formula	space group	method	remark	ΔE_f [eV per atom]	measured
orthorhombic WNbCN	#31	DFT (LDA)	doubtful: it includes the strain energy of another functional's geometry	-0.82	-
orthorhombic Cu2Ti3AgPt4	#47	optB88-vdW	doubtful: it includes the strain energy of another functional's geometry	-0.56	-
tetragonal AlCu3	#139	WC	-	-0.22	AlCu3 (phase not stated): formation enthalpy -16.8 kcal/mol, or -0.182 eV/atom (298 K)
trigonal TiInNaF6	#149	DFT (LDA)	-	-3.08	-
monoclinic SnZnPb2Se4	#10	rev-vdW-DF2	doubtful: it includes the strain energy of another functional's geometry	-0.46	-
trigonal AsSCl	#156	rev-vdW-DF2	-	-0.49	-
hexagonal RhTiSi	#194	DFT-r2SCAN	-	-0.91	-
tetragonal VLi2CsO4	#121	RPA@r²SCAN	-	-2.27	-
orthorhombic HgCu2GeSe2Te2	#42	DFT (LDA)	doubtful: it includes the strain energy of another functional's geometry	-0.13	-
monoclinic PdCo4Ni	#10	DFT-HSE06	-	-0.20	-
orthorhombic Al2GaB2As5	#44	BEEF-vdW	doubtful: it includes the strain energy of another functional's geometry	-0.08	-
Zr8MgAl	P4/m	DFT-PBEsol	-	-0.09	-
monoclinic Ag2Pt5Pd	#10	PET-OMAD-S (machine-learned potential)	-	-0.01	-
YHTeSe	Pm	rev-vdW-DF2	-	-0.98	-
Mn3N	P-6m2	DFT-PBEsol	-	-0.40	Mn3N (phase not stated): formation enthalpy -31.2 kcal/mol, or -0.338 eV/atom (298 K)
α-hexacelsian (barium aluminum silicate)	-	r²SCAN+rVV10	-	-3.30	BaAl2Si2O8 (phase not stated): formation enthalpy -4222.1 kJ/mol (298 K)